DFT results

HSE06 ΔSCF on r2SCAN+rVV10 geometries gives a Mo atom (in Cl2MoO; bonded to O and 2 Cl, and to Si of the surface) of reacted MoOCl4 (split into Cl2MoO (on Si) and 2 × Cl (on Si)) on Si(100)-p(2×2) (clean, buckled dimers) (areal coverage of 0.85 per square nanometer) (remark: not checked against measurements; other products may be lower; less sure, as electrons probably drifted into a level that the hole pulls down; less sure for a transition metal in a compound) a Mo 3d5/2 core-level binding energy shift ΔEB referenced to Mo coordinated by O and 4 Cl in the free MoOCl₄ molecule of -6.11 eV.

r2SCAN ΔSCF on r2SCAN+rVV10 geometries gives a Mo atom (in C5MoO5; bonded to 5 C, and to O of the surface) of the adsorbed product of the step Mo(CO)6 → Mo(CO)5* + CO on α-cristobalite SiO2(101) with 4.9 single silanols per nm² (coverage 0.61 per nm²) (remark: not checked against measurements; the product may have lower forms; less sure for a transition metal in a compound) a core-level Mo 3d5/2 binding-energy shift (relative to Mo bonded to 6 C in gaseous hexacarbonylmolybdenum) of -0.99 eV, an initial-state part of the Mo 3d5/2 shift (relative to Mo bonded to 6 C in gaseous hexacarbonylmolybdenum) of -0.45 eV and a final-state (screening) part of the Mo 3d5/2 shift (relative to Mo bonded to 6 C in gaseous hexacarbonylmolybdenum) of -0.54 eV.